At the r2SCAN level, a Zn atom (bonded to 4 O; 2.34 Å from the defect) at interstitial H (charge +1; as a hydroxyl; nearest metals Zn at 2.3 Å, In at 2.6 Å, In at 2.7 Å, In at 2.9 Å and In at 2.9 Å) in amorphous In-Ga-Zn oxide (In:Ga:Zn = 2:1:1) (remark: not checked against measurements; a learned potential made the glass; without the cell's charged background, about 0.2 eV higher per unit of positive charge; with the core hole its sign may differ) shows an initial-state Zn 1s binding-energy shift (relative to its element's mean in the defect-free film) of 0.11 eV and an initial-state Zn 1s binding-energy shift (relative to the same atom without the defect) of 0.35 eV. According to r2SCAN, a Zn atom (bonded to 3 O and 1 H; to 4 O without the defect; 1.88 Å from the defect) at an O vacancy holding one H (charge +1; as H on metal; the missing O was bonded to 1 In, 1 Ga and 2 Zn; nearest metals Zn at 1.9 Å, Ga at 1.9 Å, In at 2.2 Å, Zn at 2.4 Å and In at 3.4 Å) in amorphous 1:1:2 indium-gallium-zinc oxide (remark: not checked against measurements; a learned potential made the glass; without the cell's charged background, about 0.2 eV higher per unit of positive charge; with the core hole its sign may differ) has an initial-state Zn 1s binding-energy shift (relative to its element's mean in the defect-free film) of 0.63 eV and an initial-state Zn 1s binding-energy shift (relative to the same atom without the defect) of 0.65 eV. At the r2SCAN level, a Zn atom (bonded to 4 O; 3.08 Å from the defect) at an O vacancy holding one H (charge +1; as H on metal; the missing O was bonded to 1 In and 3 Zn; nearest metals Zn at 1.7 Å, In at 2.1 Å, Zn at 2.2 Å, Zn at 2.5 Å and Zn at 3.1 Å) in In-Zn-O in the amorphous phase (In:Zn at. ratio 1:3) (remark: not checked against measurements; a learned potential made the glass; without the cell's charged background, about 0.2 eV higher per unit of positive charge; with the core hole its sign may differ) shows an initial-state Zn 1s binding-energy shift (relative to its element's mean in the defect-free film) of 0.20 eV and an initial-state Zn 1s binding-energy shift (relative to the same atom without the defect) of 0.04 eV. According to r2SCAN, a Zn atom (bonded to 6 O; 3.37 Å from the defect) at interstitial H (charge +1; as a hydroxyl; nearest metals Ga at 2.4 Å, Zn at 2.5 Å, Zn at 2.6 Å, In at 2.9 Å and Zn at 2.9 Å) in amorphous InGaZnO4 generated with a cooling rate of 270 K/ps (remark: not checked against measurements; a learned potential made the glass; includes a lasting rearrangement of the glass; without the cell's charged background, about 0.2 eV higher per unit of positive charge; with the core hole its sign may differ) has an initial-state Zn 1s binding-energy shift (relative to its element's mean in the defect-free film) of -0.24 eV and an initial-state Zn 1s binding-energy shift (relative to the same atom without the defect) of 0.12 eV. According to r2SCAN, a Zn atom (bonded to 4 O; 3.88 Å from the defect) at an O vacancy holding one H (charge +1; as H on metal; the missing O was bonded to 1 In and 3 Zn; nearest metals Zn at 1.9 Å, Zn at 1.9 Å, Zn at 1.9 Å, In at 2.4 Å and Zn at 3.4 Å) in amorphous 1:1:4 indium-gallium-zinc oxide (remark: not checked against measurements; a learned potential made the glass; without the cell's charged background, about 0.2 eV higher per unit of positive charge; with the core hole its sign may differ) has an initial-state Zn 1s binding-energy shift (relative to its element's mean in the defect-free film) of 0.18 eV and an initial-state Zn 1s binding-energy shift (relative to the same atom without the defect) of 0.15 eV. At the r2SCAN level, a Zn atom (neighbours O at 1.95, 2.02, 2.05 and 2.05 Å; nearest metal Zn at 2.77 Å) in Ga-Zn-O in the amorphous phase (Ga:Zn at. ratio 1:2) (defect-free, quenched sample 1) (remark: not checked against measurements; a learned potential made the glass) shows an initial-state Zn 1s binding-energy shift (relative to its element's mean in the defect-free film) of 0.14 eV. At the r2SCAN level, a Zn atom (bonded to 4 O; 3.49 Å from the defect) at an O vacancy holding two H (charge +2; as one H on metal and a hydroxyl; the missing O was bonded to 1 In, 1 Ga and 2 Zn; nearest metals Ga at 1.9 Å, Zn at 2.0 Å, Zn at 2.2 Å, In at 3.1 Å and Ga at 3.5 Å) in amorphous 1:3:6 indium-gallium-zinc oxide (remark: not checked against measurements; a learned potential made the glass; without the cell's charged background, about 0.2 eV higher per unit of positive charge; with the core hole its sign may differ) shows an initial-state Zn 1s binding-energy shift (relative to its element's mean in the defect-free film) of 0.12 eV and an initial-state Zn 1s binding-energy shift (relative to the same atom without the defect) of 0.02 eV. According to r2SCAN, a Zn atom (bonded to 5 O; 3.46 Å from the defect) at an O vacancy holding two H (charge +2; as one H on metal and a hydroxyl; the missing O was bonded to 2 In and 1 Ga; nearest metals In at 2.1 Å, In at 2.4 Å, Ga at 2.4 Å, Ga at 3.2 Å and Zn at 3.5 Å) in amorphous 3:1:2 indium-gallium-zinc oxide (remark: not checked against measurements; a learned potential made the glass; without the cell's charged background, about 0.2 eV higher per unit of positive charge; with the core hole its sign may differ) has an initial-state Zn 1s binding-energy shift (relative to its element's mean in the defect-free film) of -0.02 eV and an initial-state Zn 1s binding-energy shift (relative to the same atom without the defect) of 0.09 eV. At the r2SCAN level, a Zn atom (bonded to 4 O; to 5 O without the defect; 3.99 Å from the defect) at an O vacancy (charge 0; the missing O was bonded to 2 In, 1 Ga and 1 Zn; nearest metals Ga at 1.7 Å, Zn at 1.7 Å, In at 2.5 Å, In at 3.0 Å and Ga at 3.5 Å) in amorphous 5:1:3 indium-gallium-zinc oxide (remark: not checked against measurements; a learned potential made the glass; with the core hole its sign may differ) shows an initial-state Zn 1s binding-energy shift (relative to its element's mean in the defect-free film) of -0.60 eV and an initial-state Zn 1s binding-energy shift (relative to the same atom without the defect) of -0.04 eV. According to r2SCAN, a Zn atom (bonded to 4 O; 2.86 Å from the defect) at an O vacancy (charge +2; the missing O was bonded to 1 Ga and 2 Zn; nearest metals Ga at 1.9 Å, Zn at 2.9 Å, Ga at 2.9 Å, Zn at 3.0 Å and Zn at 3.1 Å) in Ga-Zn-O in the amorphous phase (Ga:Zn at. ratio 2:1) (remark: not checked against measurements; a learned potential made the glass; without the cell's charged background, about 0.2 eV higher per unit of positive charge; with the core hole its sign may differ) has an initial-state Zn 1s binding-energy shift (relative to its element's mean in the defect-free film) of 0.25 eV and an initial-state Zn 1s binding-energy shift (relative to the same atom without the defect) of 0.33 eV. At the r2SCAN level, a Zn atom (bonded to 4 O; 3.28 Å from the defect) at interstitial H (charge -1; as H on metal; nearest metals In at 1.9 Å, Zn at 1.9 Å, Zn at 2.4 Å, In at 2.5 Å and Ga at 3.2 Å) in amorphous 5:1:6 indium-gallium-zinc oxide (remark: not checked against measurements; a learned potential made the glass; usually not the lowest form at this charge; without the cell's charged background, about 0.2 eV higher per unit of positive charge; with the core hole its sign may differ) shows an initial-state Zn 1s binding-energy shift (relative to its element's mean in the defect-free film) of -0.29 eV and an initial-state Zn 1s binding-energy shift (relative to the same atom without the defect) of -0.11 eV. At the r2SCAN level, a Zn atom (bonded to 4 O; 3.54 Å from the defect) at an O vacancy (charge 0; the missing O was bonded to 4 In; nearest metals In at 1.7 Å, In at 1.8 Å, In at 2.5 Å, Zn at 2.9 Å and In at 2.9 Å) in In-Zn-O in the amorphous phase (In:Zn at. ratio 1:2) (remark: not checked against measurements; a learned potential made the glass; includes a lasting rearrangement of the glass; with the core hole its sign may differ) shows an initial-state Zn 1s binding-energy shift (relative to its element's mean in the defect-free film) of -0.17 eV and an initial-state Zn 1s binding-energy shift (relative to the same atom without the defect) of -0.04 eV. According to r2SCAN, a Zn atom (with a share of the trapped electrons; neighbours O at 1.98, 2.06 and 2.10 Å; nearest metal Zn at 2.62 Å; 4.12 Å from the defect) at interstitial H (charge -1; as a hydroxyl; nearest metals Zn at 2.0 Å, In at 2.4 Å, In at 2.7 Å, In at 2.7 Å and In at 3.0 Å) in In-Zn-O in the amorphous phase (In:Zn at. ratio 1:1) (remark: not checked against measurements; a learned potential made the glass; metals trap two of the electrons, and in HSE06 such forms are almost never as stable as charge +1; without the cell's charged background, about 0.2 eV higher per unit of positive charge; with the core hole its sign may differ) has an initial-state Zn 1s binding-energy shift (relative to its element's mean in the defect-free film) of 0.95 eV and an initial-state Zn 1s binding-energy shift (relative to the same atom without the defect) of 0.74 eV. According to r2SCAN, a Zn atom (bonded to 4 O; 2.38 Å from the defect) at interstitial H (charge +1; as a hydroxyl; nearest metals Zn at 2.3 Å, Zn at 2.4 Å, Ga at 2.5 Å, In at 2.9 Å and In at 2.9 Å) in amorphous In-Ga-Zn oxide (In:Ga:Zn = 2:1:3) (remark: not checked against measurements; a learned potential made the glass; without the cell's charged background, about 0.2 eV higher per unit of positive charge; with the core hole its sign may differ) has an initial-state Zn 1s binding-energy shift (relative to its element's mean in the defect-free film) of -0.05 eV and an initial-state Zn 1s binding-energy shift (relative to the same atom without the defect) of 0.01 eV. According to r2SCAN, a Zn atom (bonded to 4 O; 3.49 Å from the defect) at interstitial H (charge +1; as a hydroxyl; nearest metals Zn at 2.5 Å, Zn at 2.5 Å, Zn at 2.5 Å, Zn at 2.6 Å and Zn at 2.7 Å) in In-Zn-O in the amorphous phase (In:Zn at. ratio 1:5) (remark: not checked against measurements; a learned potential made the glass; without the cell's charged background, about 0.2 eV higher per unit of positive charge; with the core hole its sign may differ) has an initial-state Zn 1s binding-energy shift (relative to its element's mean in the defect-free film) of 0.24 eV and an initial-state Zn 1s binding-energy shift (relative to the same atom without the defect) of 0.03 eV. According to r2SCAN, a Zn atom (neighbours O at 1.97, 2.00, 2.04, 2.11 and 2.24 Å; nearest metal Ga at 2.86 Å) in amorphous Ga-Zn oxide (Ga:Zn = 1:1) (defect-free, quenched sample 2) (remark: not checked against measurements; a learned potential made the glass) has an initial-state Zn 1s binding-energy shift (relative to its element's mean in the defect-free film) of -0.60 eV.